Simulation summary

Sr(Hf) substitutional point defect at the 180° domain wall with (100) wall plane in FE orthorhombic Pca2_1 Hf$_{0.5}$Zr$_{0.5}$O$_{2}$, with the tetragonal pattern reversed and the polar layers in register, cations ordered in planes that alternate along c, charge -2, defect at (0, 0, 0) of the non-polar parent's cell, one defect per 51 Å² of wall | PBEsol on r²SCAN+rVV10 geometries (remark: not checked against measurements; uncorrected for its images' field, which can attract the wall) | defect-to-DW binding energy (positive means attraction): 0.254 eV | magnitude of the defect energy difference between the two domains: 0.007 eV